Computed values

tetragonal titanium aluminide (TiAl) [No. 123] by RPBE on rescaled r²SCAN geometries => bulk density of states at the Fermi level 0.905 states/(eV atom)
cubic silver (Ag) [No. 225] by PBEsol + non-self-consistent spin-orbit coupling on rescaled r²SCAN geometries => bulk density of states at the Fermi level 0.263 states/(eV atom)
cubic platinum (Pt) [No. 225] by r²SCAN on rescaled PBEsol geometries => bulk density of states at the Fermi level 1.97 states/(eV atom)
orthorhombic nickel monosilicide (NiSi) [No. 62] by r²SCAN => bulk density of states at the Fermi level 0.248 states/(eV atom)